α-Al2O3 in R-3c, Cu on Al's site, charge -2, atom: Al with 6 O at 1.86 to 1.96 Å, 3.0 Å from the defect by r2SCAN ΔSCF (remark: such values missed their lab check, which had only other elements) → core-level Al 2p binding-energy shift (relative to the perfect crystal) -1.28 eV, initial-state part of the Al 2p shift (relative to the perfect crystal) -1.30 eV, final-state (screening) part of the Al 2p shift (relative to the perfect crystal) 0.02 eV
AlN (aluminum nitride), Al self-interstitial, charge -1, atom: Al with 1 N at 1.80 Å and 5 Al at 2.18 to 2.59 Å, part of the defect by PBEsol ΔSCF on r2SCAN geometries (remark: such values missed their lab check, which had only other elements) → core-level Al 2p binding-energy shift (relative to the perfect crystal) -2.71 eV